Computed values

Cs3TeO4F [P-43m] ((111) biaxial strain, ε∥ = +3%, ε⊥ = 0) was studied in r2SCAN (remark: doubtful: two programs disagree under PBEsol), where its shortest distance from F to its first shell of neighbours equals 3.099 Å.